First-principles data

Co₃Fe₂Mn (P4/mmm, tetragonal) by r2SCAN → magnetic moment 2.33 μ_B/atom
MnTe₃Zn₂ (P3m1, trigonal) by r2SCAN+rVV10 → K0 48 GPa
C₁₆H₂₈Mg₃N₂O₂₄ (P1̄, triclinic) by r2SCAN+rVV10 → stiffness matrix element C11 40.5 GPa, stiffness matrix element C12 20.6 GPa, stiffness matrix element C13 18.8 GPa, stiffness matrix element C22 136 GPa, stiffness matrix element C23 17.7 GPa, stiffness matrix element C33 69.6 GPa
CaRh₂Sb₂ (P4/nmm, tetragonal) by r2SCAN → total DOS at the Fermi energy calculated with SOC 0.52 per eV per atom